Computed values

| compound | symmetry | theory | result |
|---|---|---|---|
| TcSi | P213 | optB88-vdW | D(E) averaged from about 0.2 eV below to about 0.2 eV above E$_{F}$ 0.701 states/eV per atom |
| L12 Ag$_{3}$Mg | Pm$\bar{3}$m | DFT (PBE) | D(E) averaged from about 0.2 eV below to about 0.2 eV above E$_{F}$ 0.284 states/eV per atom; mean carrier speed at the Fermi energy 12.06 10⁵ m/s |